Computed values

| Crystal | System | Method | Remark | Transition-state energy referenced to the reactants at infinite separation [eV] |
|---|---|---|---|---|
| bare TiN(100) surface | reaction [C4H9S]* + SiH3(NSi2H6) → NSi2H6* + [C4H9S]SiH3 at a full inhibitor layer of butanethiol (bound by BuSH → C4H9S* + ½ H2; 5.6 per nm²), less one molecule per cell,, 1.78 nm² supercell | r2SCAN+rVV10 | not checked against measurements; a higher saddle may lie on the way; an unconfirmed saddle; other bonds change too; the reference layer relaxed to a lower form | 1.45 |